First-principles data

| Formula | Space group | Case | Functional | Calculated electronic band gap [eV] |
|---|---|---|---|---|
| Pb4GeTe5 | R-3m, rhombohedral | - | rSCAN | 0.88 |
| (010)-oriented Ti2N2S surface | Cmc21, orthorhombic | 11.8 Å thick | optPBE-vdW | 1.48 |
| (010)-oriented TaPt2Se3Te3 surface | Cm, monoclinic | 3.8 Å thick | hybrid DFT (HSE06) | 0.00 |
| KIrS2 | - | (11-20) film, about 11 Å thick (on the ordered crystal's own axes), with Cs for the outermost K | DFT (LDA) | 0.36 |